DFT results

| crystal | case | theory | remark | isotropic hyperfine coupling constant of ⁵⁹Co [MHz] | b(⁵⁹Co) (defined by A_∥ = a + 2b) [MHz] |
|---|---|---|---|---|---|
| bixbyite Y2O3 | Co_Y, charge -2, spin 1, on the Y site with 6 O at a mean 2.28 Å, about C1 symmetry, nucleus: Co with 3 O at 2.01 to 2.09 Å, part of the defect and with the most spin | r2SCAN on HSE06 geometries | transition-metal guests' couplings missed their lab check; the orbital term is left out, and may be large; in a test radical the isotropic part was over 25% off the all-electron value | -256 | -45.0 |